DFT results

When Rh(Me-amd)(CO)2 adsorbed on Rh(111) precovered with 5.7 NH per nm² (1.57 nm² cell, Me-amd: N,N'-dimethylacetamidinate) is calculated with rev-vdW-DF2, the C-O bond length within the adsorbate is 1.19 Å.